First-principles data

Compound & Space group & System & Functional & Remark & Result \\
\hline
Zr3Nb2Ge3 & P63/mcm & neutral Ge vacancy, 32-atom cell, from the pure elements & optB88-vdW & doubtful: it includes the strain energy of another functional's geometry & defect formation enthalpy ΔHf 3.41 eV \\
ZrAg2 & I4/mmm & (100) surface, 5.3 Å film & hybrid DFT (HSE06) & doubtful & DOS near EF (about ±0.2 eV) 0.462 states/eV per atom \\
CoFe2Se4(010) slab & C2/m & 3.5-Å-thick slab & BEEF-vdW & doubtful & DOS near EF (about ±0.2 eV) 0.523 states/eV per atom; spin polarisation of the electronic states near the Fermi level 30.30 %; largest single-site spin moment (m_max) 1.921 μB \\
Nb3Au & P4/mmm & (110) surface, 4.8 Å film & DFT (r2SCAN) & - & work function Φ 4.28 eV \\
Al8AsSb7 & P3m1 & P substituting for Sb (site 2 of 7), 1 in 21 & PET-OMAD-S (machine-learned potential) & - & energy of substitution -0.69 eV \\
CaPd2Sn(100) slab & Pmmn & 11.4-Å-thick slab & r2SCAN-L & - & DOS near EF (about ±0.2 eV) 0.459 states/eV per atom \\
Co2AgCu & P3m1 & - & N12 & - & DOS near EF (about ±0.4 eV) 0.795 states/eV per atom; spin polarisation of the electronic states near the Fermi level -55.80 %; largest single-site spin moment (m_max) 1.596 μB \\
In6GaPAs6 & Imm2 & Sn_In center (site 4 of 6), substitution level 1/12 & hybrid DFT (HSE06) & doubtful: it includes the strain energy of another functional's geometry & energy of substitution 1.25 eV \\
MgHf3Ti2Ni6 & Immm & - & DFT (r2SCAN) & - & mass density 9.465 g/cm3; average nearest-neighbor distance 2.576 angstrom; unit cell dimension a 4.344 angstrom; unit-cell parameter b 6.224 angstrom; c 13.08 angstrom; average distance between Ti and its 8 nearest neighbours 2.592 angstrom \\
InGa3N2As2 & R3m & C_N center (next to 3 Ga and 1 In), substitution level 1/8 & DFT (r2SCAN) & doubtful & energy of substitution 0.83 eV \\
Ta3W(0001) slab & R-3m & 5.6-Å-thick slab & hybrid DFT (HSE06) & - & calculated bandgap 0.00 eV \\
Cu2TiTe3 & - & I substituting for Te (next to 3 Cu and 2 Ti) in a sheet, 8.33% I & DFT-PBEsol & doubtful & work function Φ 4.13 eV \\
Co3Pt(100) slab & I4/mmm & 7.2-Å-thick slab & hybrid DFT (HSE06) & - & calculated bandgap 0.00 eV \\
Pd6NiAl2(001) slab & Fmmm & 12.0-Å-thick slab & DFT-PBEsol & - & surface energy 1.75 J/m² \\
Ti2SnN & P63/mmc & (11-20) surface, 6.3 Å film & PET-OMAD-S (machine-learned potential) & - & surface energy 1.76 J/m² \\
MgHfZn2 & Fm-3m & Ga_Zn center, substitution level 1/16 & r2SCAN+SOC & - & DOS near EF (about ±0.4 eV) 0.345 states/eV per atom \\
HfZrTiIn & Pmmm & - & vdW-DF-cx & - & calculated bandgap 0.00 eV \\
BC2V6 & R-3 & - & DFT (r2SCAN) & - & mass density 5.719 g/cm3; average nearest-neighbor distance 2.033 angstrom; unit cell dimension a 5.018 angstrom; c 13.60 angstrom; average distance between C and its 6 nearest neighbours 2.029 angstrom; average distance between B and its 6 nearest neighbours 2.071 angstrom \\
CsI4 & P21/c & (001) surface, 20.4 Å film & DFT (r2SCAN) & - & surface energy 0.08 J/m² \\
Ba4AgZn & P4/mmm & Cd_Zn center, substitution level 1/4 & DFT-PBEsol & - & energy of substitution -0.26 eV \\
bismuth orthoborate(001) slab & P21/c & 7.9-Å-thick slab & sX-LDA & doubtful: it includes the strain energy of another functional's geometry & surface energy 0.62 J/m² \\
hP12-tungsten diboride & P63/mmc & - & DFT-PBEsol & - & DOS near EF (about ±0.4 eV) 0.269 states/eV per atom \\
TaV2Rh3Ni6 & C2/m & - & DFT (LDA) & - & DOS near EF (about ±0.4 eV) 0.937 states/eV per atom \\
Hf6HgBiPb & P-6 & - & hybrid DFT (HSE06) & - & calculated bandgap 0.00 eV \\
La4In3(10-10) slab & R-3 & 8.4-Å-thick slab & HSEsol & - & work function Φ 3.17 eV \\
Zr2TeSe & Pmc21 & - & hybrid DFT (HSE06) & - & cell volume per atom 22.4 A^3/atom \\
Au7CdInGa2 & C2 & - & HSE12 & - & cell volume per atom 19.0 A^3/atom \\
FeCoPt(100) slab & I4mm & 4.0-Å-thick slab & hybrid DFT (HSE06) & - & DOS near EF (about ±0.2 eV) 0.285 states/eV per atom; spin polarisation of the electronic states near the Fermi level -7.11 %; largest single-site spin moment (m_max) 3.420 μB \\
Ba4Mg2RhCu & P-6m2 & Ag_Cu center, substitution level 1/4 & DFT-PBEsol & - & energy of substitution -0.52 eV \\
FeCo3 & I4/mmm & neutral O interstitial, 32-atom cell & DFT-PBEsol & - & largest displacement of a host atom 0.128 angstrom \\
K2NaGa3Te6 & C2/m & - & WC & - & ΔEf -0.52 eV/atom \\
Sc2PdAg & Fm-3m & neutral Pd vacancy, 32-atom cell & DFT (r2SCAN) & - & average outward breathing displacement of the defect's nearest neighbours -0.022 angstrom; largest displacement of a host atom 0.035 angstrom \\